DFT results

## glassy HfOF$_2$, reaction Hf* + 4 F* + HI(g) → Hf vacancy + HfF3I(g) + HF(g) at a top Hf atom (originally bonded to 6 F), 1.39 nm² cell
rev-vdW-DF2//r2SCAN+rVV10 results
remark: r2SCAN+rVV10 missed its lab check on which materials etch; one site of one small amorphous model
energy change of the overall reaction per etched atom: 2.61 eV

## wet-etch step in which H$_3$PO$_4$ in water breaks the Si-O bond of the SiO$_2$ cluster model Si(OH)$_2$F-OSi(OH)$_3$, no further explicit waters, etchant at 1 mol/L, associative path
r2SCAN-D4/SMD//B3LYP-D4 results
remark: this method missed its lab check; the change with temperature is unreliable
log₁₀(k$_{TST}$/s⁻¹) per bond (80 °C, [etchant] = 1 M): 3.4
log₁₀(k$_{TST}$/s⁻¹) per bond (160 °C, [etchant] = 1 M): 3.3